Relaxed structures from a DFT study of the reaction O-H* + Si(NCO)4 → O-Si(NCO)3* + HNCO (first ligand exchange) on hydroxylated α-Al2O3(0001), with 15.3 bridging OH per nm²

They can include metastable forms, forms that only their symmetry keeps from distorting, and reference structures, such as a clean host or a free molecule. Many lattices were held, and may come from another functional. Learned potentials proposed many of the starting structures, and made any amorphous part.

A free molecule (4 C, 4 N, 4 O and 1 Si atoms), relaxed in r2SCAN+rVV10:
13
pbc="F F F"
Si -0.042 -0.012 0.015
O 3.663 1.251 0.488
C 2.65 0.705 0.314
N 1.638 0.085 0.119
O -2.362 3.007 -1.043
C -1.542 2.235 -0.751
N -0.65 1.483 -0.463
O -0.953 -1.657 3.504
C -0.809 -1.064 2.512
N -0.706 -0.414 1.508
O -0.151 -2.549 -3.02
C -0.277 -1.871 -2.081
N -0.461 -1.2 -1.102

A slab (49 Al, 4 C, 21 H, 4 N, 88 O and 1 Si atoms), relaxed in r2SCAN+rVV10 with the first 35 atoms held:
167
Lattice="12.5758 0 0 -6.2879 10.891 0 0 0 27.5" pbc="T T F"
Al 0.001 0 6
Al 8.085 1.556 6
Al 3.594 3.112 6
Al -0.897 4.668 6
Al 7.187 6.224 6
Al 2.696 7.78 6
Al -1.796 9.335 6
O 11.002 0.59 6.137
O 1.299 1.069 6.137
O 3.871 1.453 6.137
O 6.511 2.146 6.137
O 9.383 2.625 6.137
O -0.621 3.009 6.137
O 2.019 3.702 6.137
O 4.892 4.181 6.137
O 7.464 4.565 6.137
O -2.472 5.258 6.137
O 0.401 5.737 6.137
O 2.972 6.121 6.137
O 5.612 6.814 6.137
O -4.091 7.293 6.137
O -1.519 7.677 6.137
O 1.121 8.369 6.137
O 3.994 8.848 6.137
O 6.565 9.233 6.137
O -3.37 9.925 6.137
O -0.498 10.404 6.137
O 2.074 10.788 6.137
Al 5.39 1.038 7.002
Al 0.899 2.594 7.002
Al 8.984 4.149 7.002
Al 4.492 5.705 7.002
Al 0.001 7.261 7.002
Al -4.49 8.817 7.002
Al 3.594 10.373 7.002
Al 2.697 0.52 7.282
Al 10.779 2.075 7.281
Al 6.289 3.628 7.28
Al 1.797 5.182 7.279
Al -2.694 6.742 7.277
Al 5.392 8.301 7.276
Al 0.897 9.857 7.278
O 4.279 0.068 8.278
O 6.79 0.557 8.274
O 9.598 0.928 8.279
O -0.218 1.625 8.275
O 2.294 2.124 8.288
O 5.108 2.492 8.281
O 7.869 3.179 8.28
O 10.378 3.67 8.274
O 0.618 4.044 8.283
O 3.377 4.731 8.284
O 5.884 5.227 8.282
O 8.697 5.6 8.272
O -1.116 6.29 8.275
O 1.399 6.776 8.274
O 4.203 7.151 8.278
O 6.97 7.846 8.276
O -3.09 8.34 8.275
O -0.281 8.709 8.275
O 2.485 9.399 8.28
O 4.991 9.89 8.283
O -4.771 10.269 8.27
Al 0.008 0.011 9.148
Al -0.903 4.664 9.15
Al 7.19 6.224 9.14
Al 2.689 7.774 9.125
Al 8.085 1.551 9.156
Al 3.598 3.106 9.17
Al -1.788 9.339 9.154
Al 5.387 1.038 9.616
Al 0.897 2.601 9.623
Al 8.975 4.145 9.608
Al 4.482 5.695 9.599
Al -0.013 7.26 9.602
Al -4.472 8.824 9.596
Al 3.592 10.371 9.612
O 0.195 5.63 10.448
O 1.312 8.256 10.438
O 6.585 9.472 10.436
O 8.365 0.11 10.468
O 11.185 0.468 10.468
O 1.106 0.962 10.454
O 3.864 1.682 10.456
O 6.701 2.033 10.454
O 9.194 2.515 10.463
O -0.634 3.231 10.457
O 2.211 3.619 10.507
O 4.677 4.084 10.488
O 7.45 4.798 10.453
O -2.3 5.147 10.458
O 2.969 6.307 10.485
O 5.781 6.719 10.458
O 8.3 7.187 10.45
O -1.52 7.903 10.456
O 3.82 8.709 10.475
O -3.178 9.815 10.457
O -0.674 10.295 10.463
Al 5.454 8.342 11.32
Al 2.695 0.512 11.395
Al 10.774 2.069 11.397
Al 6.28 3.632 11.378
Al 1.735 5.174 11.399
Al -2.688 6.748 11.391
Al 0.911 9.848 11.402
Al 12.554 0.027 11.728
Al 8.061 1.585 11.731
Al -0.951 4.682 11.718
Al 7.197 6.247 11.702
Al 2.651 7.765 11.658
Al -1.808 9.358 11.723
Al 3.567 3.123 11.767
O 2.398 1.97 12.539
O 5.142 2.647 12.53
O 5.964 5.184 12.517
H 4.646 6.264 12.487
O 1.547 6.645 12.545
O 6.956 0.428 12.604
O 9.6 1.099 12.568
O -0.434 1.538 12.622
H 0.327 2.146 12.648
O 7.637 3.121 12.606
O 10.508 3.551 12.6
O 0.585 4.225 12.554
O 8.706 5.767 12.56
O -1.333 6.21 12.613
H -0.581 6.826 12.643
O 4.247 7.188 12.609
O 6.762 7.768 12.583
O -2.948 8.227 12.587
H 7.508 8.392 12.649
O -0.264 8.873 12.563
O 2.313 9.251 12.62
O 5.128 9.733 12.57
O -4.781 10.414 12.561
O -2.225 10.869 12.617
H 4.799 0.611 12.663
H 8.388 3.737 12.662
H 3.056 9.881 12.655
O 3.186 4.525 12.925
H 6.04 4.943 13.449
H 5.478 9.436 13.416
H 7.268 0.203 13.485
H 9.774 1.319 13.485
H 2.643 1.852 13.47
H 5.359 2.789 13.454
H -1.71 3.294 13.455
H 0.724 4.454 13.482
H 8.866 5.977 13.481
H 1.792 6.516 13.472
H -2.615 7.972 13.452
H -0.117 9.113 13.48
H -4.589 10.659 13.468
H 4.029 7.197 13.589
Si 3.263 4.513 14.562
N 3.133 6.42 14.835
N 3.43 2.717 14.945
N 4.96 4.697 15.128
N 1.613 4.459 15.247
C 4.176 1.959 15.508
C 2.635 7.098 15.709
C 0.927 3.668 15.849
C 5.594 5.434 15.844
O 4.875 1.172 16.028
O 0.197 2.957 16.421
O 6.265 6.118 16.514
O 2.164 7.793 16.522

A slab (49 Al, 4 C, 21 H, 4 N, 88 O and 1 Si atoms), relaxed in r2SCAN+rVV10 with the first 35 atoms held:
167
Lattice="12.5758 0 0 -6.2879 10.891 0 0 0 27.5" pbc="T T F"
Al 0.001 0 6
Al 8.085 1.556 6
Al 3.594 3.112 6
Al -0.897 4.668 6
Al 7.187 6.224 6
Al 2.696 7.78 6
Al -1.796 9.335 6
O 11.002 0.59 6.137
O 1.299 1.069 6.137
O 3.871 1.453 6.137
O 6.511 2.146 6.137
O 9.383 2.625 6.137
O -0.621 3.009 6.137
O 2.019 3.702 6.137
O 4.892 4.181 6.137
O 7.464 4.565 6.137
O -2.472 5.258 6.137
O 0.401 5.737 6.137
O 2.972 6.121 6.137
O 5.612 6.814 6.137
O -4.091 7.293 6.137
O -1.519 7.677 6.137
O 1.121 8.369 6.137
O 3.994 8.848 6.137
O 6.565 9.233 6.137
O -3.37 9.925 6.137
O -0.498 10.404 6.137
O 2.074 10.788 6.137
Al 5.39 1.038 7.002
Al 0.899 2.594 7.002
Al 8.984 4.149 7.002
Al 4.492 5.705 7.002
Al 0.001 7.261 7.002
Al -4.49 8.817 7.002
Al 3.594 10.373 7.002
Al 2.695 0.518 7.282
Al 10.78 2.073 7.28
Al 6.29 3.63 7.279
Al 1.798 5.186 7.28
Al -2.695 6.743 7.278
Al 5.39 8.3 7.28
Al 0.898 9.856 7.278
O 4.277 0.069 8.277
O 6.787 0.56 8.273
O 9.6 0.931 8.275
O -0.214 1.623 8.279
O 2.295 2.123 8.287
O 5.109 2.492 8.28
O 7.871 3.178 8.276
O 10.381 3.67 8.274
O 0.621 4.043 8.284
O 3.377 4.73 8.287
O 5.884 5.223 8.282
O 8.699 5.599 8.271
O -1.114 6.29 8.274
O 1.401 6.778 8.276
O 4.203 7.149 8.281
O 6.969 7.845 8.277
O -3.093 8.339 8.273
O -0.283 8.71 8.274
O 2.48 9.402 8.274
O 4.991 9.894 8.276
O -4.773 10.268 8.276
Al -0.9 4.666 9.145
Al 7.188 6.223 9.144
Al 2.692 7.783 9.14
Al -1.796 9.336 9.149
Al 0.002 0 9.155
Al 8.088 1.553 9.151
Al 3.6 3.109 9.155
Al 5.393 1.038 9.608
Al 0.897 2.594 9.617
Al 8.98 4.146 9.604
Al 4.488 5.702 9.613
Al -0.005 7.265 9.601
Al -4.492 8.82 9.606
Al 3.594 10.371 9.607
O 0.197 5.629 10.447
O 8.306 7.185 10.448
O 1.314 8.25 10.445
O 3.815 8.727 10.449
O 8.359 0.121 10.453
O 11.187 0.474 10.464
O 1.112 0.962 10.462
O 3.865 1.678 10.451
O 6.701 2.038 10.454
O 9.197 2.517 10.461
O -0.625 3.233 10.46
O 2.209 3.61 10.514
O 4.688 4.079 10.494
O 7.463 4.792 10.45
O -2.294 5.146 10.457
O 2.969 6.308 10.49
O 5.792 6.703 10.468
O -1.517 7.9 10.459
O 6.565 9.461 10.454
O -3.179 9.81 10.457
O -0.679 10.296 10.457
Al 2.697 0.505 11.386
Al 10.779 2.067 11.387
Al 6.299 3.639 11.38
Al 1.742 5.191 11.379
Al -2.691 6.745 11.385
Al 5.404 8.309 11.397
Al 0.906 9.847 11.38
Al 12.557 0.017 11.731
Al 8.061 1.573 11.721
Al 3.586 3.107 11.728
Al -0.945 4.682 11.709
Al 7.19 6.254 11.702
Al 2.702 7.78 11.693
Al -1.806 9.35 11.718
O 5.143 2.652 12.532
O 6.938 0.439 12.599
H 4.835 0.585 12.625
O 9.603 1.095 12.558
O -0.426 1.543 12.62
O 2.437 1.976 12.571
H 0.331 2.154 12.65
O 7.656 3.103 12.618
O 10.516 3.551 12.599
O 0.595 4.238 12.575
O 6.036 5.143 12.569
O 8.714 5.768 12.559
O -1.321 6.211 12.614
O 1.558 6.66 12.55
H -0.584 6.847 12.618
O 4.223 7.381 12.638
O 6.782 7.77 12.593
O -2.94 8.224 12.596
H 7.528 8.393 12.637
O -0.264 8.881 12.573
O 2.301 9.318 12.561
O 5.131 9.776 12.591
H 3.049 9.944 12.584
O -4.763 10.423 12.555
O -2.214 10.87 12.614
H 8.415 3.712 12.658
H 4.493 6.446 12.659
O 3.198 4.549 12.853
H 5.412 2.643 13.449
H -1.681 3.271 13.437
H 6.359 4.857 13.427
H 5.433 9.445 13.442
H 7.254 0.17 13.468
H 9.774 1.311 13.475
H 2.747 1.737 13.45
H 0.668 4.558 13.48
H 8.863 6.032 13.468
H 1.648 6.52 13.496
H -2.583 7.966 13.45
H -0.122 9.177 13.478
H -4.583 10.607 13.478
H 3.595 7.989 14.261
Si 3.309 4.544 14.44
N 3.462 2.954 15.075
N 1.854 5.198 15.098
N 4.613 5.387 15.118
N 3.087 8.229 15.133
C 2.145 8.987 15.116
O 1.217 9.693 15.264
C 5.331 6.309 15.397
O 6.072 7.156 15.697
C 3.896 2.346 16.023
C 1.468 5.779 16.088
O 4.293 1.693 16.902
O 1.022 6.334 17.006

A slab (49 Al, 4 C, 21 H, 4 N, 88 O and 1 Si atoms), relaxed in r2SCAN+rVV10 with the first 35 atoms held:
167
Lattice="12.5758 0 0 -6.2879 10.891 0 0 0 27.5" pbc="T T F"
Al 0.001 0 6
Al 8.085 1.556 6
Al 3.594 3.112 6
Al -0.897 4.668 6
Al 7.187 6.224 6
Al 2.696 7.78 6
Al -1.796 9.335 6
O 11.002 0.59 6.137
O 1.299 1.069 6.137
O 3.871 1.453 6.137
O 6.511 2.146 6.137
O 9.383 2.625 6.137
O -0.621 3.009 6.137
O 2.019 3.702 6.137
O 4.892 4.181 6.137
O 7.464 4.565 6.137
O -2.472 5.258 6.137
O 0.401 5.737 6.137
O 2.972 6.121 6.137
O 5.612 6.814 6.137
O -4.091 7.293 6.137
O -1.519 7.677 6.137
O 1.121 8.369 6.137
O 3.994 8.848 6.137
O 6.565 9.233 6.137
O -3.37 9.925 6.137
O -0.498 10.404 6.137
O 2.074 10.788 6.137
Al 5.39 1.038 7.002
Al 0.899 2.594 7.002
Al 8.984 4.149 7.002
Al 4.492 5.705 7.002
Al 0.001 7.261 7.002
Al -4.49 8.817 7.002
Al 3.594 10.373 7.002
Al 2.697 0.52 7.281
Al 10.779 2.075 7.281
Al 6.289 3.628 7.28
Al 1.797 5.183 7.279
Al -2.694 6.742 7.277
Al 5.392 8.301 7.277
Al 0.897 9.857 7.279
O 4.279 0.068 8.278
O 6.79 0.557 8.274
O 9.597 0.928 8.279
O -0.218 1.625 8.274
O 2.294 2.123 8.288
O 5.108 2.492 8.28
O 7.869 3.179 8.28
O 10.378 3.671 8.274
O 0.618 4.044 8.283
O 3.377 4.731 8.284
O 5.884 5.227 8.282
O 8.697 5.6 8.272
O -1.115 6.29 8.275
O 1.399 6.776 8.275
O 4.203 7.151 8.279
O 6.97 7.846 8.276
O -3.09 8.34 8.274
O -0.28 8.709 8.275
O 2.484 9.399 8.281
O 4.991 9.89 8.282
O -4.771 10.269 8.269
Al 0.008 0.011 9.146
Al -0.903 4.664 9.15
Al 7.19 6.224 9.141
Al 2.689 7.775 9.127
Al 8.084 1.552 9.156
Al 3.598 3.106 9.169
Al -1.788 9.338 9.154
Al 5.388 1.037 9.616
Al 0.897 2.601 9.622
Al 8.975 4.146 9.609
Al 4.482 5.694 9.599
Al -0.012 7.26 9.602
Al -4.472 8.823 9.596
Al 3.591 10.371 9.612
O 0.196 5.631 10.45
O 1.313 8.253 10.443
O 6.584 9.472 10.434
O 8.364 0.11 10.468
O 11.185 0.469 10.466
O 1.105 0.961 10.451
O 3.865 1.68 10.456
O 6.701 2.034 10.453
O 9.193 2.515 10.462
O -0.634 3.231 10.456
O 2.211 3.618 10.505
O 4.677 4.084 10.487
O 7.449 4.799 10.454
O -2.299 5.147 10.459
O 2.97 6.307 10.488
O 5.781 6.72 10.457
O 8.301 7.187 10.45
O -1.519 7.902 10.457
O 3.82 8.708 10.474
O -3.177 9.814 10.456
O -0.674 10.294 10.463
Al 5.454 8.343 11.318
Al 2.694 0.509 11.393
Al 10.773 2.069 11.397
Al 6.279 3.633 11.379
Al 1.736 5.173 11.398
Al -2.689 6.748 11.391
Al 0.912 9.847 11.405
Al 12.553 0.029 11.724
Al 8.06 1.585 11.73
Al -0.951 4.682 11.718
Al 7.196 6.249 11.704
Al 2.654 7.764 11.663
Al -1.808 9.358 11.723
Al 3.568 3.118 11.765
O 2.394 1.968 12.531
O 5.143 2.645 12.532
O 5.96 5.188 12.517
H 4.66 6.264 12.48
O 6.952 0.43 12.6
O 9.598 1.099 12.567
O -0.435 1.537 12.62
H 0.325 2.148 12.648
O 7.636 3.121 12.606
O 10.508 3.551 12.601
O 0.585 4.224 12.553
O 8.706 5.767 12.56
O -1.333 6.21 12.613
O 1.558 6.641 12.557
H -0.583 6.828 12.645
O 4.252 7.186 12.608
O 6.763 7.772 12.58
O -2.948 8.228 12.587
H 7.51 8.397 12.645
O -0.264 8.872 12.566
O 2.314 9.252 12.621
O 5.124 9.737 12.564
O -4.783 10.413 12.559
O -2.227 10.868 12.615
H 4.797 0.611 12.664
H 8.386 3.737 12.665
H 3.055 9.884 12.652
O 3.189 4.513 12.926
H 5.371 2.812 13.449
H 5.471 9.448 13.413
H 7.244 0.22 13.491
H 9.774 1.319 13.483
H 2.622 1.855 13.467
H -1.714 3.296 13.458
H 0.724 4.467 13.477
H 6.013 4.964 13.457
H 8.869 5.967 13.483
H 1.802 6.509 13.483
H -2.616 7.972 13.452
H -0.118 9.115 13.482
H -4.592 10.663 13.465
H 4.054 7.188 13.593
Si 3.266 4.49 14.561
N 3.201 6.382 14.859
N 3.378 2.685 14.96
N 4.984 4.614 15.088
N 1.609 4.474 15.236
C 4.172 1.911 15.43
C 0.878 3.683 15.785
C 2.725 7.031 15.768
O 4.921 1.118 15.865
C 5.65 5.01 16.012
O 0.105 2.976 16.302
O 2.276 7.694 16.618
O 6.351 5.378 16.872

A slab (49 Al, 4 C, 21 H, 4 N, 88 O and 1 Si atoms), relaxed in r2SCAN+rVV10 with the first 35 atoms held:
167
Lattice="12.5758 0 0 -6.2879 10.891 0 0 0 27.5" pbc="T T F"
Al 0.001 0 6
Al 8.085 1.556 6
Al 3.594 3.112 6
Al -0.897 4.668 6
Al 7.187 6.224 6
Al 2.696 7.78 6
Al -1.796 9.335 6
O 11.002 0.59 6.137
O 1.299 1.069 6.137
O 3.871 1.453 6.137
O 6.511 2.146 6.137
O 9.383 2.625 6.137
O -0.621 3.009 6.137
O 2.019 3.702 6.137
O 4.892 4.181 6.137
O 7.464 4.565 6.137
O -2.472 5.258 6.137
O 0.401 5.737 6.137
O 2.972 6.121 6.137
O 5.612 6.814 6.137
O -4.091 7.293 6.137
O -1.519 7.677 6.137
O 1.121 8.369 6.137
O 3.994 8.848 6.137
O 6.565 9.233 6.137
O -3.37 9.925 6.137
O -0.498 10.404 6.137
O 2.074 10.788 6.137
Al 5.39 1.038 7.002
Al 0.899 2.594 7.002
Al 8.984 4.149 7.002
Al 4.492 5.705 7.002
Al 0.001 7.261 7.002
Al -4.49 8.817 7.002
Al 3.594 10.373 7.002
Al 2.694 0.517 7.282
Al 10.78 2.072 7.28
Al 6.292 3.63 7.279
Al 1.797 5.188 7.277
Al -2.696 6.744 7.276
Al 5.391 8.3 7.281
Al 0.899 9.856 7.277
O 4.276 0.07 8.279
O 6.788 0.556 8.273
O 9.601 0.928 8.276
O -0.212 1.625 8.28
O 2.295 2.127 8.291
O 5.112 2.493 8.284
O 7.873 3.174 8.277
O 10.38 3.668 8.273
O 0.623 4.047 8.289
O 3.381 4.728 8.284
O 5.887 5.22 8.284
O 8.699 5.597 8.274
O -1.122 6.293 8.267
O 1.397 6.782 8.272
O 4.207 7.15 8.277
O 6.971 7.845 8.277
O -3.095 8.34 8.275
O -0.288 8.713 8.277
O 2.479 9.4 8.275
O 4.993 9.892 8.276
O -4.774 10.269 8.276
Al -0.912 4.669 9.14
Al 2.694 7.782 9.143
Al 0.003 -0.001 9.156
Al 8.092 1.546 9.152
Al 3.605 3.11 9.152
Al 7.192 6.223 9.151
Al -1.806 9.339 9.156
Al 5.397 1.028 9.609
Al 0.898 2.593 9.617
Al 8.979 4.14 9.609
Al 4.5 5.706 9.608
Al -0.022 7.289 9.589
Al -4.494 8.815 9.612
Al 3.598 10.366 9.612
O 3.864 1.677 10.447
O 6.714 2.025 10.444
O 0.166 5.651 10.416
O 8.365 0.108 10.46
O 11.194 0.474 10.461
O 1.119 0.967 10.464
O 9.207 2.509 10.461
O -0.619 3.239 10.458
O 2.232 3.629 10.521
O 4.689 4.089 10.517
O 7.461 4.783 10.456
O -2.298 5.137 10.464
O 2.969 6.31 10.452
O 5.804 6.697 10.459
O 8.3 7.18 10.458
O -1.531 7.901 10.457
O 1.311 8.241 10.456
O 3.811 8.724 10.452
O 6.567 9.457 10.461
O -3.186 9.813 10.462
O -0.679 10.29 10.463
Al 1.693 5.235 11.259
Al 2.695 0.506 11.403
Al 10.788 2.064 11.394
Al 6.323 3.61 11.372
Al -2.698 6.736 11.395
Al 5.403 8.296 11.4
Al 0.91 9.835 11.398
Al 12.559 0.014 11.728
Al 8.078 1.557 11.724
Al 3.614 3.072 11.726
Al -0.936 4.675 11.719
Al 7.166 6.241 11.717
Al 2.7 7.781 11.712
Al -1.813 9.346 11.724
O 5.181 2.594 12.493
O 0.661 4.246 12.511
O 1.616 6.59 12.547
O 4.242 7.308 12.529
O 6.947 0.427 12.599
H 4.831 0.587 12.64
O 9.618 1.091 12.561
O -0.414 1.543 12.611
O 2.448 2.008 12.587
H 0.346 2.149 12.64
O 7.677 3.091 12.607
O -2.035 3.546 12.612
H 8.438 3.698 12.65
O 6.029 5.097 12.595
O 8.698 5.76 12.566
O -1.321 6.201 12.61
H -0.588 6.84 12.646
O 6.77 7.758 12.616
O -2.951 8.218 12.594
O -0.271 8.856 12.563
O 2.274 9.286 12.619
O 5.137 9.777 12.595
O -4.765 10.44 12.571
O -2.216 10.869 12.614
H 7.528 8.367 12.662
H 3.029 9.9 12.669
H 4.291 5.093 12.853
O 3.488 4.528 13.083
H 5.37 2.697 13.427
H 0.785 4.526 13.425
H 6.388 4.793 13.437
H 1.934 6.414 13.447
H 7.269 0.181 13.47
H 9.796 1.292 13.481
H 2.77 1.817 13.482
H -1.681 3.269 13.463
H 8.847 5.995 13.483
H 4.338 7.432 13.476
H -2.631 7.971 13.466
H -0.107 9.09 13.479
H 5.468 9.501 13.455
H -4.6 10.676 13.485
Si 3.382 4.451 14.802
N 3.692 2.662 15.011
N 3.027 6.242 14.998
N 1.686 4.159 15.217
N 5.007 4.739 15.44
C 4.447 1.898 15.555
C 0.946 3.273 15.566
C 5.778 5.6 15.774
C 2.52 7 15.787
O 0.154 2.477 15.892
O 5.156 1.101 16.042
O 6.594 6.377 16.09
O 2.04 7.79 16.505

A slab (49 Al, 4 C, 21 H, 4 N, 88 O and 1 Si atoms), relaxed in r2SCAN+rVV10 with the first 35 atoms held:
167
Lattice="12.5758 0 0 -6.2879 10.891 0 0 0 27.5" pbc="T T F"
Al 0.001 0 6
Al 8.085 1.556 6
Al 3.594 3.112 6
Al -0.897 4.668 6
Al 7.187 6.224 6
Al 2.696 7.78 6
Al -1.796 9.335 6
O 11.002 0.59 6.137
O 1.299 1.069 6.137
O 3.871 1.453 6.137
O 6.511 2.146 6.137
O 9.383 2.625 6.137
O -0.621 3.009 6.137
O 2.019 3.702 6.137
O 4.892 4.181 6.137
O 7.464 4.565 6.137
O -2.472 5.258 6.137
O 0.401 5.737 6.137
O 2.972 6.121 6.137
O 5.612 6.814 6.137
O -4.091 7.293 6.137
O -1.519 7.677 6.137
O 1.121 8.369 6.137
O 3.994 8.848 6.137
O 6.565 9.233 6.137
O -3.37 9.925 6.137
O -0.498 10.404 6.137
O 2.074 10.788 6.137
Al 5.39 1.038 7.002
Al 0.899 2.594 7.002
Al 8.984 4.149 7.002
Al 4.492 5.705 7.002
Al 0.001 7.261 7.002
Al -4.49 8.817 7.002
Al 3.594 10.373 7.002
Al 2.697 0.52 7.282
Al 10.779 2.075 7.281
Al 6.289 3.628 7.28
Al 1.797 5.182 7.279
Al -2.694 6.742 7.277
Al 5.392 8.301 7.276
Al 0.897 9.857 7.278
O 4.279 0.068 8.278
O 6.79 0.557 8.274
O 9.598 0.928 8.279
O -0.218 1.625 8.275
O 2.294 2.124 8.288
O 5.108 2.492 8.281
O 7.869 3.179 8.279
O 10.378 3.67 8.274
O 0.618 4.044 8.284
O 3.377 4.731 8.284
O 5.884 5.227 8.281
O 8.698 5.6 8.272
O -1.116 6.29 8.275
O 1.399 6.776 8.274
O 4.203 7.151 8.278
O 6.97 7.846 8.276
O -3.09 8.34 8.275
O -0.281 8.709 8.275
O 2.484 9.399 8.28
O 4.991 9.89 8.283
O -4.771 10.269 8.27
Al 0.008 0.011 9.148
Al -0.903 4.664 9.15
Al 7.19 6.224 9.14
Al 2.689 7.775 9.125
Al 8.084 1.551 9.156
Al 3.598 3.106 9.17
Al -1.789 9.339 9.154
Al 5.387 1.037 9.616
Al 0.897 2.601 9.623
Al 8.976 4.145 9.608
Al 4.483 5.695 9.598
Al -0.013 7.26 9.602
Al -4.472 8.824 9.596
Al 3.591 10.371 9.612
O 0.194 5.63 10.448
O 1.312 8.255 10.439
O 6.585 9.472 10.436
O 8.364 0.11 10.468
O 11.185 0.468 10.468
O 1.106 0.962 10.454
O 3.865 1.682 10.457
O 6.702 2.033 10.452
O 9.194 2.515 10.462
O -0.634 3.231 10.457
O 2.211 3.618 10.507
O 4.677 4.084 10.487
O 7.45 4.798 10.452
O -2.3 5.147 10.458
O 2.969 6.307 10.485
O 5.781 6.719 10.458
O 8.3 7.187 10.45
O -1.52 7.903 10.457
O 3.82 8.709 10.474
O -3.178 9.815 10.456
O -0.674 10.294 10.463
Al 5.453 8.342 11.32
Al 2.695 0.511 11.395
Al 10.774 2.068 11.397
Al 6.281 3.632 11.374
Al 1.734 5.174 11.397
Al -2.689 6.747 11.391
Al 0.911 9.848 11.405
Al 12.553 0.028 11.727
Al 8.061 1.584 11.73
Al -0.951 4.681 11.718
Al 7.197 6.248 11.702
Al 2.651 7.765 11.658
Al -1.808 9.357 11.723
Al 3.568 3.123 11.768
O 2.399 1.97 12.538
O 5.145 2.647 12.528
O 5.963 5.184 12.516
H 4.648 6.264 12.486
O 1.549 6.643 12.547
O 6.952 0.43 12.601
O 9.6 1.097 12.567
O -0.435 1.538 12.622
H 0.325 2.148 12.649
O 7.637 3.121 12.604
O 10.507 3.551 12.6
O 0.585 4.224 12.554
O 8.706 5.766 12.559
O -1.333 6.209 12.612
H -0.581 6.826 12.643
O 4.247 7.187 12.608
O 6.761 7.768 12.583
O -2.949 8.227 12.588
H 7.508 8.392 12.65
O -0.265 8.873 12.565
O 2.312 9.251 12.62
O 5.127 9.734 12.57
O -4.781 10.414 12.56
O -2.226 10.868 12.616
H 4.801 0.608 12.663
H 8.388 3.736 12.662
H 3.053 9.882 12.656
O 3.189 4.523 12.928
H 5.379 2.796 13.446
H 6.038 4.946 13.449
H 5.475 9.437 13.417
H 7.242 0.219 13.492
H 9.775 1.316 13.483
H 2.639 1.851 13.47
H -1.714 3.294 13.456
H 0.725 4.459 13.48
H 8.867 5.974 13.481
H 1.797 6.512 13.472
H -2.615 7.972 13.452
H -0.116 9.113 13.482
H -4.591 10.662 13.468
H 4.03 7.195 13.589
Si 3.266 4.509 14.564
N 3.14 6.418 14.837
N 3.43 2.711 14.954
N 4.964 4.691 15.126
N 1.617 4.459 15.248
C 4.234 1.952 15.432
C 2.634 7.091 15.71
C 0.917 3.658 15.822
O 4.989 1.167 15.869
C 5.603 5.409 15.856
O 0.173 2.94 16.365
O 6.28 6.075 16.538
O 2.154 7.781 16.522
